Computed values

With PBEsol+D3, we obtain for orthorhombic Al5Sb3Te3 in Pmm2 (remark: doubtful: it includes the strain energy of another functional's geometry) a ΔHf of -0.21 eV/atom.

Calculations on rhombohedral K2NaYCl6 in R-3 (+1.5% (0001) biaxial strain) with HSE06 yield a cell volume per atom of 30.1 Å^3/atom.